Simulation summary

We ran r²SCAN+rVV10 on the reaction Si-O + H2S → Si-SH + H-O of one molecule with one Si-O bond in a-Si₂N₂O (at one 1.64 Å bond picked as typical, with the attacked Si bonded to 1 O and 3 N, and the leaving O to 2 Si at an angle of 114° to the bond, in the product) (remark: a learned potential made the glass; other bonds change too; the attacked bond doesn't fully break) and found that its Bader charge on Si at the site of attack is 3.06 e, its net Bader charge on the departing O is -1.58 e, its AIM charge on the sulfur atom from the reactant molecule is -0.68 e and its Bader effective charge of the H atom that undergoes transfer is 0.68 e.

We ran r²SCAN+rVV10//rev-vdW-DF2 on solid Sn(C6H11S)4 (C6H11S has SMILES [S-]C1CCCCC1) (molecular crystal, space group P42/n, 2 formula units per primitive cell) (remark: the same calculation in rev-vdW-DF2 missed its lab check on differences between like compounds; melting and decomposition are ignored; a very soft mode may overstate the entropy and pressure) and found that its common logarithm of the equilibrium vapor pressure in Pa at 25 °C is -10.4, its common logarithm of the equilibrium vapor pressure in Pa at 175 °C is 0.2 and its common logarithm of the equilibrium vapor pressure in Pa at 225 °C is 2.3.

When Ce(C₆H₄O₂)₂(OH)(H₂O)²⁻ (aq) (roughly trigonal prismatic, doublet, ligand bound by 4 phenolic O; ligand, in any protonation state: catecholate) is calculated with ωB97M-V/SMD//B3LYP-D4 with no outer waters, the HOMO eigenvalue is -6.878 eV, the LUMO energy (may be a diffuse state) is 0.678 eV, the ΔE_solv (continuum model) is -717.5 kJ/mol and the μ about the COM is 4.55 D.

When the C-S pair (CO–SO) in quartz (SiO₂) (P3₂21, no. 154) (charge +1, spin 1/2, about C1 symmetry, nucleus: O with 2 Si at 1.58 to 1.63 Å, 3.98 Å from the atom with the most spin) is calculated with HSE06, the isotropic ¹⁷O HFCC is -4.95 MHz, the anisotropic part b of the ¹⁷O hyperfine interaction (A∥ = a_iso + 2b) is -2.13 MHz, the ¹⁷O nuclear quadrupole coupling e²Qq/h is -5.38 MHz, the EFG asymmetry parameter η is 0.37, the local spin population from Voronoi analysis is 0.011 electrons and the l = 0 projected spin population in the atom's PAW sphere is 0.001 electrons.

We ran optB88-vdW//rev-vdW-DF2 on BHCl₂* → BHCl* + Cl* on Rh(100) (remark: the same calculation in rev-vdW-DF2 missed its lab check; further bonds break past the saddle) and found that its forward barrier Ea,fwd, referenced to the adsorbed reactant is 0.00 eV and its transition-state energy relative to the gas-phase reactant is -1.86 eV.

We ran r²SCAN with semicore states on a Zn atom (bonded to 4 O at 1.85 to 2.09 Å) in amorphous Ga-Zn mixed oxide with a molar Ga-to-Zn ratio of 2:1 (defect-free, quenched sample 8) (remark: such values missed their lab check; a learned potential made the glass) and found that its ⁶⁷Zn C_Q is -26.5 MHz.

We ran r²SCAN+rVV10 on a surface Ta atom (bonded to H and 10 Ta; level with the adsorbate-free surface's top heavy atom; one of 3 alike) beside reacted GeH4 (split into GeH (on Ta) and 3 × H (on Ta)) on pristine tantalum (110) substrate (coverage 0.81 per nm²) (remark: other products may be lower) and found that its length of the Ta–H bond is 2.01 Å, its minimum Ta–Ta bond length is 2.77 Å and its longest Ta–Ta bond length is 3.32 Å.

We ran HSE06 on the Li-S pair (LiGa–SN) in hexagonal GaN (charge +1, spin 1, about Cs symmetry, nucleus: Ga with 4 N at 1.94 to 1.95 Å, 3.53 Å from the atom with the most spin, mean of 2 alike) (remark: the isotropic part lacks core polarization) and found that its ⁶⁹Ga A-tensor eigenvalue of least magnitude is -4.69 MHz, its intermediate-magnitude principal value of the ⁶⁹Ga hyperfine tensor is -5.40 MHz and its principal value of A(⁶⁹Ga) with the greatest magnitude is -5.54 MHz.

When the N-Na pair (NO–NaZn) in zincite (ZnO) (charge +2, C1 symmetry, local vibrational mode: the 2nd highest of 2, mostly of atoms other than the defect's N, in a phonon gap) is calculated with PBEsol at r²SCAN's lattice (remark: its lab check passed, but had no case like this), the harmonic frequency is 354 cm⁻¹.

We ran ωB97M-V//ωB97X-D3(BJ) on gaseous Ru(vtms)(CO)4 (name: tetracarbonyl(vinyltrimethylsilane)ruthenium) and found that its weight of C-centered 2p orbitals in the vertical-ionization hole orbital is 41 %, its weight of Ru-centered 4d orbitals in the vertical-ionization hole orbital is 38 %, its weight of C-centered 2s orbitals in the vertical-ionization hole orbital is 8 %, its weight of O-centered 2p orbitals in the vertical-ionization hole orbital is 6 % and its r_rms (ionized orbital, vertical ionization) is 2.0 Å.

We ran HSE06 on r²SCAN geometries on an O atom (bonded to 1 Ga and 3 Zn; 2.94 Å from the defect) at interstitial H (charge -1; as H on metal; nearest metals Zn at 1.6 Å, Zn at 1.7 Å, Zn at 2.9 Å, Zn at 3.1 Å and Ga at 3.2 Å) in amorphous Ga-Zn mixed oxide with a molar Ga-to-Zn ratio of 1:2 (remark: such values missed their lab check; a learned potential made the glass; usually not the lowest form at this charge) and found that its ¹⁷O quadrupole coupling constant (C_Q) is 3.11 MHz.

When the dissociation of adsorbed Al(C₂H₅)₃ into adsorbed Al(C₂H₅)₂ and C₂H₅ on the Al-terminated Al₃Ta(110) surface precovered with 17.2 aluminum atoms per nm² (1.4 nm² cell) is calculated with rev-vdW-DF2 (remark: this method missed its lab check on clean surfaces' barriers; the surface itself rearranges), the forward barrier Ea,fwd, referenced to the adsorbed reactant is 0.22 eV and the transition-state energy relative to the gas-phase reactant is -0.74 eV.

When surface-bound cyclo-CH(SiI)CHCHCHCH on Si-terminated, (210)-oriented HfSi (unit cell with b < c < a) is calculated with r²SCAN+rVV10//rev-vdW-DF2 (remark: the same calculation in rev-vdW-DF2 missed its lab check; some starts fell apart, so it may be short-lived), the formation energy relative to HI(g), SiH₄(g), CH₄(g) and H₂(g) is 3.89 eV.

When Si–H bond cleavage in the silicon cluster model SiH(SiH₃)₂-H by HF₂⁻ in aqueous solution (1 further explicit water, etchant at 1 mol/L, associative path) is calculated with PBE0-D3(BJ)/SMD//B3LYP-D4 (remark: this method missed its lab check; rough, as its top isn't a saddle; with so few waters the barrier may be far off), the log10 of the reaction rate per bond in 1/s from the Eyring equation at 25 °C with 1 M etchant is -1.8.

We ran HSE06 on r²SCAN+rVV10 geometries on Zn/Ta co-substituted rutile TiO₂ (2 Zn and 4 Ta per 12 f.u., each replacing one Ti) (lowest arrangement found, stress-free, space group Cmmm) (remark: not checked against measurements) and found that its computed VBM–CBM gap is 3.81 eV.

When an O atom (of a hydroxyl; neighbours Ga at 1.94 Å (which has 4 O), In at 2.28 Å (6 O), In at 2.40 Å (4 O); H at 1.004 Å; 1.0 Å from the defect) at interstitial H (charge -1; as a hydroxyl; nearest metals Ga at 2.3 Å, Ga at 2.6 Å, In at 2.6 Å, Ga at 2.6 Å and In at 2.7 Å) in amorphous In-Ga mixed oxide with a molar In-to-Ga ratio of 1:1 is calculated with HSE06 on r²SCAN geometries (remark: such values missed their lab check; a learned potential made the glass; metals trap two of the electrons, and in HSE06 such forms are almost never as stable as charge +1; includes a lasting rearrangement of the glass; the sign means little, as η is near 1), the ¹⁷O quadrupole coupling constant (C_Q) is -3.94 MHz and the EFG asymmetry parameter η is 0.94.

When the first intermediate on the O–O-bond-retaining H₂O₂ route for aqueous cleavage of the Zr–O bond of Zr(OH)₃–OZr(OH)₃ (cluster model of ZrO₂) (3 further explicit waters, etchant at 1 mol/L, a path on which the metal first binds the new group; at this point: with the bond whole and a new group other than water on the metal) is calculated with ωB97M-V/SMD//B3LYP-D4, the Wiberg index of the scissile Zr–O bond to the leaving group is 0.41.

When the gas-phase reaction of RhCl(CO)₂ with HBr giving the oxidative-addition product RhHBrCl(CO)₂ is calculated with transition-state theory with Eckart tunneling on PW6B95-D3(BJ)//ωB97X-D3(BJ) (remark: the same calculation in ωB97M-V missed its lab check on rates; overstated, as the saddle lies below the reactants; may be far slower at low pressure), the log10 rate constant (cm3 molecule-1 s-1, 100 °C, high-P limit) is -9.8, the log10 rate constant (cm3 molecule-1 s-1, 200 °C, high-P limit) is -10.3, the log10 rate constant (cm3 molecule-1 s-1, 300 °C, high-P limit) is -10.7 and the log10 rate constant (cm3 molecule-1 s-1, 400 °C, high-P limit) is -11.1.

When P-site-doped GaP (F-43m) with 7.7×10²⁰ Te atoms per cm³ (3.12% of that sublattice) (periodic array of neutral dopants, at the undoped r2SCAN lattice, no spin-orbit coupling) is calculated with TASK on r²SCAN geometries (remark: not checked against measurements), the rigid-band Fermi level above the CBM of the pristine host at the same electron density is 0.220 eV and the D(EF) for rigid bands of the pure host at matched electron density is 6.2e+21 per eV per cm³.

When antisite Ga on the P sublattice (GaP) in zinc-blende GaP (F4̄3m, no. 216) (charge 0, spin 1, about C3v symmetry, nucleus: Ga with 4 P at 2.36 to 2.37 Å, 5.96 Å from the atom with the most spin, mean of 6 alike) is calculated with PBEsol on HSE06 geometries (remark: the ground state is unsure; the isotropic part lacks core polarization), the ⁶⁹Ga isotropic hyperfine coupling is 18.0 MHz and the b(⁶⁹Ga) (axial hf term, A∥ = a + 2b) is 2.98 MHz.

We ran RPBE on rescaled rev-vdW-DF2 geometries on O in-diffusion at Si-terminated tetragonal WSi₂(112) (the most weakly bound atom of an adsorbed layer of 4.8 O atoms/nm² (4 per cell), with the others left on the surface, from its most stable site on the surface to that up to 2.15 Å deep) (remark: not checked against measurements; a lower route may have been missed; the saddle leads to a state with another adatom moved; not the effective barrier, as the route passes a lower minimum that would trap the atom) and found that its ETS − EIS without zero-point energy is 2.81 eV.

We ran r²SCAN with HSE06 band edges on a Ni interstitial defect (Niᵢ) in rhombohedral BaTiO₃ (R3m, no. 160) (with the pure elements as reservoirs) (remark: a lower state may be missing; not checked against measurements) and found that its formation energy for EF in the middle of the band gap is 1.71 eV and its defect charge state q (EF at midgap) is 2 e.

When an In atom (bonded to 5 O at 2.09 to 2.31 Å) in amorphous In-Zn mixed oxide with a molar In-to-Zn ratio of 1:3 (defect-free, quenched sample 6) is calculated with LAK on r²SCAN geometries (remark: such values missed their lab check, which had only other elements; a learned potential made the glass), the C_Q(¹¹⁵In) is -180 MHz.

When the reaction TiCpCl3* → TiCl3* + (Cp)* on Al-terminated Al3Ti(110) precovered with 2.9 CH3CH(CH2)CH3 per nm² (1.4 nm² cell) is calculated with r²SCAN+rVV10//rev-vdW-DF2 (remark: the same calculation in rev-vdW-DF2 missed its lab check on clean surfaces' barriers; the barrier may be too high, as the path starts above the reactants' lowest state; the layer rearranges into a higher form than its reference, and a lower one may exist; the search may have missed a lower arrangement of the layer), the transition-state energy relative to the gas-phase reactant is 0.81 eV.